DFT results

- elemental silicon-I, Au$_{\mathrm{Si}}$–B$_{\mathrm{Si}}$ pair, charge +1, spin 1/2, about C3v symmetry, nucleus: Si with 4 Si at 2.35 to 2.36 Å, 5.74 Å from the atom with the most spin, mean of 3 alike: DD-PBE0 on HSE06 geometries (remark: sensitive to the k-mesh) net spin within the atom's Voronoi cell 0.012 electrons